compound  case  theory  average palladium–chlorine bond length [Å]  mean Pd–O(water) bond distance [Å]  number of solute–outer water hydrogen bonds with the solute as donor  count of accepted hydrogen bonds from outer-sphere water
[PdCl(H2O)3]+ in water  square planar, singlet  B3LYP-D4/C-PCM with 12 explicit outer waters  2.314  2.053  6  3